First-principles data

bare HfN(100), recoil ejection of N from the surface, kick along the outward normal to the N atom, which has 5 N-Hf bonds to the surface and is outermost, 0.82 nm² cell at 0 K, one trajectory after a recoil of 9.171 eV by r2SCAN molecular dynamics → attractive force drawing N back to the surface after 4.86 fs 2.46 eV/Å, attractive force drawing N back to the surface after 10.07 fs 3.59 eV/Å, attractive force drawing N back to the surface after 14.99 fs 4.30 eV/Å, attractive force drawing N back to the surface after 22.26 fs 4.21 eV/Å, attractive force drawing N back to the surface after 32.68 fs 1.90 eV/Å, attractive force drawing N back to the surface after 45.15 fs 0.76 eV/Å
amorphous Si3N4 with 4.3 NH2 and 4.3 NH per nm², MoO2Cl2 adsorbed on a full inhibitor layer of 1,2-ethanedithiol (bound by ethanedithiol + NH2* → C2H5S2* + NH3; 3.4 per nm²), less one molecule per cell,, 1.16 nm² cell by rev-vdW-DF2//r2SCAN+rVV10 (remark: not checked against measurements; one patch of a glass that a learned potential made; the reference layer relaxed to a lower form; the slab has a lower form) → molecular E_ads, negative for exothermic adsorption -0.68 eV
bare C54-TiSi2(001), reaction Hf(NEtMe)4 → Hf(NEtMe)3* + NEtMe* (with further changes of bonds; Hf(NEtMe)4 = tetrakis(ethylmethylamido)hafnium), 1.57 nm² cell by optB88-vdW//r2SCAN+rVV10 (remark: not checked against measurements; its electronic state is in doubt; other bonds change too; the slab has a lower form) → energy of the adsorbed products relative to the separated reactants -2.89 eV
indium nitride InN in P6_3mc, no. 186, TED, Burgers vector 1/3⟨11-20⟩, line along [0001], glide plane (1-100), core structure: 5/7 ring, dipole array with cores 19 Å apart by r2SCAN (remark: not checked against measurements; the cell has little or no gap, so it may not be converged) → shortest In–N bond in the dislocation core 2.10 angstrom, longest In–N bond length in the core 2.32 angstrom, In-In bond length at the dislocation core 2.57 angstrom, N-N bond length at the dislocation core 1.52 angstrom
amorphous Al2O3 with 7.2 OH per nm², reaction butanal → butanal* (bound by its C and its O), 1.11 nm² cell by ωB97M-V//r2SCAN+rVV10 (remark: r2SCAN+rVV10 missed its lab check on barriers; one patch of a glass that a learned potential made; the slab has a lower form) → TS energy relative to separated reactants -0.58 eV
Ti at the [-111] Σ13 (431) symmetric tilt grain boundary in fcc Cu, solute replacing Cu at 1.6 Å from the GB plane, coverage of 1 atom per 0.98 nm² by r2SCAN (remark: this method missed its lab check) → segregation energy from substitutional solution in bulk copper (negative when the solute is bound) -0.42 eV
indium zinc oxide (amorphous, 5 In per 1 Zn), O atom (neighbours In at 2.17 Å (which has 6 O), In at 2.19 Å (5 O), In at 2.25 Å (5 O), In at 2.41 Å (6 O); 1.79 Å from the defect) at an O vacancy (charge +2; the missing O was bonded to 4 In; nearest metals In at 2.1 Å, In at 2.2 Å, In at 2.3 Å, In at 2.3 Å and In at 3.4 Å) by r2SCAN ΔSCF (remark: not checked against measurements; a learned potential made the glass; includes a lasting rearrangement of the glass; without the cell's charged background, about 0.2 eV higher per unit of positive charge) → oxygen 1s core-level binding energy minus its mean value in the film without defects 0.42 eV
one Ru atom on free-standing pristine monolayer 1H-WSe2, at 4% biaxial tension by RPBE on r2SCAN+rVV10 geometries (remark: not checked against measurements; a trap on the path costs more to leave) → through-sheet diffusion barrier from where the atom lands 0.43 eV